Calculations on Al2SiS (I-42d) (temperature: 300) with r2SCAN meta-GGA yield a lattice thermal conductivity along [001] at 300 K obtained by solving the BTE with r2SCAN force constants of 23.77 W m⁻¹ K⁻¹.